Computed values

tetragonal FeCo4Al5 intermetallic (space group #123)
functional: DFT-r2SCAN
bare plasma frequency ω_pl: 3.38 eV
root-mean-square Fermi velocity: 5.07 ×10⁵ m/s
λ × ρ_0: 22.9 ×10⁻¹⁶ Ω m²
minimum plasma frequency: 3.25 eV
maximum plasma frequency: 3.44 eV
product of resistivity and electron mean free path along the most favourable axis: 21.8 ×10⁻¹⁶ Ω m²

tetragonal Ti2MnCo intermetallic (space group #123)
functional: DFT-r2SCAN
atomic volume: 13 Å³ per atom

BaCoV2O8 (space group P-3)
functional: r2SCAN+U
∂E_g/∂p: -2.2 meV/GPa
calculated V(dE_g/dV): 0.10 eV
calculated V(∂E_g^dir/∂V): 0.16 eV
fractional change in magnetic moment per fractional change in volume: 0.26
hydrostatic bulk modulus: 45.3 GPa

orthorhombic CaHo2S4 (calcium holmium sulfide) (space group #62)
functional: DFT-r2SCAN
stiffness coefficient c11: 111 GPa
stiffness coefficient c12: 40.3 GPa
stiffness coefficient c13: 51.7 GPa
stiffness coefficient c22: 147 GPa
stiffness coefficient c23: 33.2 GPa
stiffness coefficient c33: 112 GPa